First-principles data

PBEsol gives Ag$_{2}$In$_{4}$BiSbSe$_{4}$ [C222, orthorhombic] a G$_{VRH}$ of 14.44 GPa, a polycrystalline Young's modulus (Hill) of 39.32 GPa, a Poisson's ratio ν$_{H}$ in the Hill approximation of 0.362, an aggregate compressional wave velocity V$_{P}$ of 3.314 km s⁻¹, a polycrystalline shear wave velocity of 1.543 km s⁻¹ and a Debye characteristic temperature from elastic data of 166.2 K.

HSE06 predicts that delafossite CuInO2 [R-3m] has a theoretical VBM–CBM gap of 1.69 eV.

HSE06 gives AgTlSiSe$_{4}$ [I-4, tetragonal] an electron band mass of 0.20 m0.

DD-PBE0 predicts that C$_{6}$H$_{14}$N$_{2}$ [P2$_{1}$/c, monoclinic] ((001) biaxial strain, ε = +1.5%) has a theoretical smallest direct gap of 7.954 eV.

r²SCAN gives LuSb2O4Cl [P4/mmm, tetragonal] a V/N of 15.3 Å3/atom.

PBEsol gives FeTi$_{2}$Te$_{4}$ [C2/m, monoclinic] a heat of formation of -0.54 eV/atom.

HISS gives Ir2CoPdSi2 [P3m1] (on the lattice of Ir2CoNiSi2) an electronic DOS in a window of about ±0.4 eV centered on the Fermi energy of 0.274 states/eV per atom, a degree of spin polarisation around E$_{F}$ of -3.31 % and a maximum local spin moment of 2.100 μB.

HSE06 gives Pt$_{3}$Mn$_{4}$ [R3, rhombohedral] (remark: not the ground state) an electronic DOS in a window of about ±0.2 eV centered on the Fermi energy of 0.397 states/eV per atom, a degree of spin polarisation around E$_{F}$ of -29.08 % and a maximum local spin moment of 4.405 μB.

HSE06 predicts that SrAg2GeS3Se [P2] has a V/N of 23.6 Å3/atom.

vdW-DF predicts that H4CdO2F2 [C2/m] has a theoretical VBM–CBM gap of 3.65 eV.

r²SCAN predicts that SrLaPt$_{2}$P$_{2}$ [P-3m1, trigonal] ((0001) biaxial strain, ε = -2%) has an electronic DOS in a window of about ±0.2 eV centered on the Fermi energy of 0.261 states/eV per atom and a mean biaxial stress (tension positive) of -5.793 GPa.

optPBE-vdW predicts that Cu$_{2}$PtNiAl$_{4}$ [Fmm2, orthorhombic] has an electronic DOS in a window of about ±0.4 eV centered on the Fermi energy of 0.241 states/eV per atom.

CHGNet 0.3.0 (machine-learned potential) predicts that Re$_{2}$GaC [P6$_{3}$/mmc, hexagonal] (5 GPa) has a V/N of 12.4 Å3/atom.

MACE-MPA-0 (machine-learned potential) predicts that MnPt$_{2}$Co$_{3}$ [C2/m, monoclinic] has a lowest Γ-point phonon frequency excluding acoustic modes (imaginary reported as negative) of 81.91 cm⁻¹.

HSE06 predicts that Ti$_{4}$N$_{3}$ [Cmmm, orthorhombic] has an electronic DOS in a window of about ±0.2 eV centered on the Fermi energy of 0.355 states/eV per atom.

r2SCAN+rVV10 gives ZrCr$_{2}$Ge$_{2}$ [I4/mmm, tetragonal] (7.5 GPa) an electronic DOS in a window of about ±0.2 eV centered on the Fermi energy of 0.571 states/eV per atom and a maximum local spin moment of 2.606 μB.

PET-OMat-S (machine-learned potential) gives TbMnSb$_{2}$ [P4/nmm, tetragonal] (remark: without LO-TO splitting) an ω$_{max}$(Γ) of 178 cm⁻¹.

HSE06 gives VNi$_{2}$Al [P4/mmm, tetragonal] a V/N of 11.6 Å3/atom.

HSE06 predicts that Fe$_{2}$Sn [P-3m1, trigonal] has a net spin moment of 1.93 μB/atom.

LAK gives AgAu$_{2}$PdIn$_{2}$ [P3m1, trigonal] an electronic DOS in a window of about ±0.2 eV centered on the Fermi energy of 0.245 states/eV per atom.

PBEsol gives NaInGa$_{4}$Se$_{8}$ [P-42m, tetragonal] a heat of formation of -0.61 eV/atom.

PET-OMAD-S (machine-learned potential) predicts that Ta$_{3}$WO$_{6}$ [R3, rhombohedral] (remark: without LO-TO splitting) has an ω$_{max}$(Γ) of 634 cm⁻¹.

r²SCAN predicts that NbIr$_{2}$Co [P4/mmm, tetragonal] has an electronic DOS in a window of about ±0.2 eV centered on the Fermi energy of 0.449 states/eV per atom, a ⟨v$_{F}$⟩ of 5.171 10⁵ m/s, a G$_{VRH}$ of 184.3 GPa, a polycrystalline Young's modulus (Hill) of 460.9 GPa, a single-crystal elastic constant C11 of 498.7 GPa and a single-crystal elastic constant C12 of 197.5 GPa.

PBEsol predicts that SrNi$_{3}$B [Imma, orthorhombic] has an electronic DOS in a window of about ±0.2 eV centered on the Fermi energy of 0.433 states/eV per atom, a G$_{VRH}$ of 51.71 GPa, a polycrystalline Young's modulus (Hill) of 134.0 GPa, a Poisson's ratio ν$_{H}$ in the Hill approximation of 0.296, an aggregate compressional wave velocity V$_{P}$ of 5.301 km s⁻¹ and a polycrystalline shear wave velocity of 2.855 km s⁻¹.